Calculated properties

(100)-oriented ordered PbSe$_{0.4}$Te$_{0.6}$ surface (No. 139), thickness t = 8.9 Å by DFT (PBEsol) -> ionisation energy 4.71 eV